DFT results

otherwise clean Si(001) surface in its 2×1 reconstruction under +3.0% in-plane strain, reaction GeH3* → GeH2* + H* (decomposition of an adsorbed fragment; the group's H moves to a surface Si atom that is two bonds from its site, and its Ge atom bonds to a surface Si atom that is bonded to its site) at the two atoms of one dimer (Si-GeH3 and Si-H), 2.51 nm² supercell
functional: transition-state theory on rev-vdW-DF2//r2SCAN+rVV10
remark: r2SCAN+rVV10 missed its lab check on barriers; a bare dimer is flat rather than buckled in some state; on this stretched face a flat dimer may be lower; the path was followed in a higher electronic state
log10 of the rate constant of crossing the barrier in s⁻¹ (400 °C): 8.2
log10 of the rate constant of crossing the barrier in s⁻¹ (600 °C): 9.1
log10 of the rate constant of crossing the barrier in s⁻¹ (800 °C): 9.7
log10 of the rate constant of crossing the barrier in s⁻¹ (1000 °C): 10.1